Compound	Space group	Method	Result
triclinic C8H8BrNO4S	P-1	r2SCAN+rVV10 shifted to the HSE06 gap	onset of direct absorption at 1 per μm 4.81 eV; computed onset above band gap 0.13 eV; onset of direct absorption at 10 per μm 4.83 eV; direct absorption at 589 nm 0.00 per μm; efficiency of an ideal solar cell 0.5 μm thick by direct absorption 0.0 %
hexagonal Sr2Pt3Zn6 intermetallic	P-62m	r2SCAN meta-GGA	interband ε2 (0.5 eV) 80; interband ε2 (0.75 eV) 48; interband ε2 (1 eV) 26; interband ε2 (1.25 eV) 29; interband ε2 (1.5 eV) 27; interband ε2 (2 eV) 14
trigonal CsGaUI6 (cesium gallium uranium iodide)	P-31c	r2SCAN+U	magnetic moment 0.0 μB per atom
monoclinic Ba6Y2Ga4O15 (barium yttrium gallium oxide)	P2/c	r2SCAN meta-GGA	field gradient Vzz (Y) 5.93 ×10²¹ V/m²; field gradient's asymmetry (Y) 0.78
monoclinic TaMoAs4 (tantalum molybdenum arsenide)	Cm	r2SCAN meta-GGA	computed band gap with spin-orbit coupling 0.00 eV
PdHfF6	P-31c	r2SCAN meta-GGA	energy above hull 43 meV/atom; cohesive energy 5.00 eV/atom; density 5.74 g/cm³; formation energy with spin-orbit coupling -3.032 eV/atom
tetragonal TiTaPd6 intermetallic	P4/mmm	r2SCAN meta-GGA	formation energy -0.5 eV per atom
VMoGaC	P-3m1	r2SCAN meta-GGA	mean interband ε2 from 800 to 2500 nm 29
rhombohedral La2IrAl3 intermetallic	R-3m	r2SCAN meta-GGA	quadrupole coupling size (Al) 4.23 MHz; highest NQR line (Al) 1.20 MHz
RbMgCdF6	C2/m	r2SCAN meta-GGA	mean Bader charge (Rb) 0.93 e; mean Bader charge (Mg) 1.79 e; mean Bader charge (Cd) 1.52 e; mean Bader charge (F) -0.71 e
orthorhombic Ni6ZnAl5 intermetallic	Cmmm	r2SCAN meta-GGA	formation energy -0.6 eV per atom
trigonal Rb3KBe2F8 (rubidium potassium beryllium fluoride)	P-3m1	r2SCAN meta-GGA	nearest neighbours (Be–F) 1.51 Å; nearest neighbours (K–F) 2.52 Å; nearest neighbours (Rb–F) 2.64 Å
NaAgRuF6	P-31c	r2SCAN meta-GGA	electron mass (in the ab plane) 9.3 m_e; electron mass (along c) 48 m_e
monoclinic W3Al2GeSi3	C2	r2SCAN meta-GGA	electrons per atom (filled shells, W 5d) 5.4; band centre from the Fermi level (filled shells, W 5d) -2.82 eV; electrons per atom (filled shells, Al 3p) 2.1; band centre from the Fermi level (filled shells, Al 3p) -4.72 eV; electrons per atom (filled shells, Ge 4s) 1.3; band centre from the Fermi level (filled shells, Ge 4s) -9.42 eV
monoclinic RuSbAs	P21/c	r2SCAN meta-GGA	field gradient Vzz (Ru) 14.2 ×10²¹ V/m²; field gradient's asymmetry (Ru) 0.82; quadrupole coupling size (Ru) 158 MHz; highest NQR line (Ru) 43.0 MHz; field gradient Vzz (Sb) -28.1 ×10²¹ V/m²; field gradient's asymmetry (Sb) 0.64
Mn2ZrWO8	Cmmm	r2SCAN+U	electrons per atom (filled shells, Mn 3d) 4.9; band centre from the valence band top (filled shells, Mn 3d) -3.54 eV; electrons per atom (filled shells, Zr 4d) 1.7; band centre from the valence band top (filled shells, Zr 4d) -4.20 eV; electrons per atom (filled shells, W 5d) 2.9; band centre from the valence band top (filled shells, W 5d) -5.11 eV
rhombohedral Cs2Cu3HfF12 (cesium copper hafnium fluoride)	R-3m	r2SCAN+U	mean Bader basin volume (Cs) 37.9 Å³; mean Bader basin volume (Cu) 9.1 Å³; mean Bader basin volume (Hf) 9.7 Å³; mean Bader basin volume (F) 15.2 Å³
monoclinic RbCaCdCl5 (rubidium calcium cadmium chloride)	C2/c	r2SCAN+rVV10	computed band gap 4.7 eV
tetragonal Ag3Te (silver telluride)	I4/mmm	r2SCAN meta-GGA	volume 21 Å³ per atom
orthorhombic NaInP2S6	Fdd2	HSE06 hybrid DFT	computed least direct gap 3.46 eV; computed band gap with spin-orbit coupling 3.33 eV
rhombohedral LaAgO3 (lanthanum silver oxide)	R-3c	HSE06 hybrid DFT	sizes of the largest moments within atomic spheres (Ag) 0.54 μB
tetragonal NpPS4	I41/acd	r2SCAN meta-GGA	elastic constant (C11) 55.2 GPa; elastic constant (C12) 28.3 GPa; elastic constant (C13) 25.6 GPa; elastic constant (C33) 87.2 GPa; elastic constant (C44) 22.9 GPa; elastic constant (C66) 17.7 GPa
monoclinic Na3Ce2YS6 (sodium cerium yttrium sulfide)	C2/m	r2SCAN shifted to the HSE06 gap	refractive index at long wavelengths 2.06; electronic permittivity 4.25; refractive index at 589 nm 2.12; birefringence at long wavelengths 0.107; birefringence at 589 nm 0.126; Abbe number 21
monoclinic K2TeSe3	P21/c	r2SCAN+rVV10	elastic constant (C44) 3.0 GPa; elastic constant (C55) 7.6 GPa; elastic constant (C66) 3.4 GPa; elastic constant (C15) 4.3 GPa; elastic constant (C25) -0.4 GPa; elastic constant (C35) -5.4 GPa
Ag2Sc2GeO6	C2/m	r2SCAN meta-GGA	elastic constant (C44) 5.3 GPa; elastic constant (C55) 7.3 GPa; elastic constant (C66) 81.9 GPa; elastic constant (C15) 5.9 GPa; elastic constant (C25) 6.2 GPa; elastic constant (C35) 22.1 GPa
tetragonal EuClF (europium fluorochloride)	P4/nmm	r2SCAN meta-GGA	site moments (Eu) 6.77 μB
orthorhombic SrMg4Al intermetallic	Pmma	r2SCAN meta-GGA	mean Bader basin volume (Sr) 23.6 Å³; mean Bader basin volume (Mg) 18.9 Å³; mean Bader basin volume (Al) 59.4 Å³
SrNi2Ir	R3m	r2SCAN meta-GGA	electrons per atom (filled shells, Ni 3d) 8.9; band centre from the Fermi level (filled shells, Ni 3d) -1.97 eV; electrons per atom (filled shells, Ir 5d) 8.3; band centre from the Fermi level (filled shells, Ir 5d) -3.11 eV
monoclinic KLiMnBr4 (potassium lithium manganese bromide)	P21/m	HSE06 hybrid DFT	computed least direct gap 4.76 eV
cubic Ba2ScTeO6	Fm-3m	r2SCAN meta-GGA	shear modulus 88.7 GPa; Young's modulus 220 GPa; Poisson ratio 0.24; density 6.25 g/cm³; hydrostatic bulk modulus 143 GPa; universal anisotropy index 0.00
Tl2BaSnTe4	I-42m	HSE06 hybrid DFT	computed least direct gap 1.00 eV; computed band gap with spin-orbit coupling 0.70 eV; computed least direct gap with spin-orbit coupling 0.94 eV
RuSb2Te	Immm	r2SCAN+rVV10	plasma frequency 0.80 eV; rms Fermi velocity 3.41 ×10⁵ m/s; resistivity times mean free path 289 ×10⁻¹⁶ Ω m²; lowest plasma frequency 0.71 eV; highest plasma frequency 0.90 eV; resistivity times mean free path along best axis 229 ×10⁻¹⁶ Ω m²